Formula; Symmetry; Case; Method; me* [m_0]
GeSiO4; C2; +1.5% uniaxial strain along [001]; r2SCAN; 0.60